DFT results

interstitial hydrogen close to the interface of SiO2 with the (11-20) face of 4H-SiC (within amorphous SiO2, 4.3 Å off interface 1, attached to 1 O in charge state q = +1, to 1 Si in charge state q = -1) was studied in HSE06 (remark: one site in one model; shallow levels aren't counted), where its favored charge state with the Fermi energy at the 4H-SiC VBM equals 1 e and its stable charge state for E_F at the 4H-SiC conduction band minimum equals -1 e.